DFT results

r²SCAN run on baddeleyite-type hafnia, Sr_Hf (remark: this charge state isn't settled) finished: strontium Bader net charge at a total defect charge of +2 = 1.63 e
r2SCAN+rVV10 run on α-arsenic selenide, Sr_As, Wyckoff position 4e, coordinated by 3 Se at 2.42 Å on average finished: strontium Bader net charge at a total defect charge of +3 = 1.53 e, strontium Bader net charge at a total defect charge of +1 = 1.50 e, strontium Bader net charge at a total defect charge of -1 = 1.49 e